Simulation summary

Task: estimate the r2SCAN meta-GGA result for Mg2Sn5S5Se2 (space group R3m) (cell parameters taken from Mg2Pb5S5Se2).
Answer: avg. NN distance r_NN 2.887 angstrom and average distance from the Sn site to its 6 nearest neighbors 2.966 angstrom